First-principles data

At the HSE06@PBE level, KO3Br [R3m] shows a calculated energy band gap of 5.3 eV.

According to DFT (PBE), HfTi3O8 [C2/m] (-0.75% uniaxial strain along [001]) has a longest Ti–X distance (X = first-shell neighbor) of 2.040 Å and a mean lateral strain ε_lat of 0.271 %.

According to PBEsol+U, FeNaKF4 [Fmm2] has a largest on-site spin moment of 3.366 μB.

At the DFT (PBEsol) level, Bi4Se3 [R-3m] shows a cell parameter a of 4.266 Å, a lattice parameter c of 39.46 Å, a crystallographic density D_x of 8.593 g/cc and a mean nearest-neighbour distance of 2.952 Å. Experimentally, it has a = 4.27, c = 39.97 Å (laitakarite type).

At the MACE-MPA-0 (machine-learned potential) level, Fe2BiAlO6 [R3] (under uniaxial strain of +1.5% in the [0001] direction) shows a cell volume per atom of 12 Å³ per atom.

According to DFT (PBEsol), Rb2GeSe3 [C2/m] (under uniaxial strain of -1.6% in the [001] direction) has a harmonic average of the effective mass of holes over crystal directions of 1.413 m0, an energy difference ΔE with respect to the unstrained lattice of 0.792 meV atom⁻¹ and an applied uniaxial stress (σ > 0 for tension) of -0.349 GPa.

According to DFT-LDA, MoWO6 [Pmm2] (remark: doubtful: it includes the strain energy of another functional's geometry) has a formation energy of -2.4 eV atom⁻¹.

According to PET-OMat-S (machine-learned potential), B2 LiAu has a cell volume per atom of 15 Å³ per atom.

According to PBE+D3(BJ), In8Se5S3 [Pm] has a harmonic average of the effective mass of holes over crystal directions of 0.175 m0.

At the r2SCAN meta-GGA level, AlCo2Mo [P4/mmm] (cell parameters taken from TiCo2Al) shows a bulk elastic modulus of 242 GPa.

At the DFT (PBEsol) level, AgNi [R-3m] (pressure: 1.5 GPa) shows a mean magnitude of the group velocity on the Fermi surface of 3.273 10⁵ m/s and a largest on-site spin moment of 0.319 μB.

At the rev-vdW-DF2 level, super-tetragonal FeBiO3 (pressure: 2 GPa) shows a magnetic moment per atom of 0.0 μB per atom. In experiments on FeBiO3 (perovskite), the saturation moment per atom is 0.01 μB (in a saturating field, 5 K, weak ferromagnetism of canted antiferromagnet, epitaxial film, SQUID magnetometry).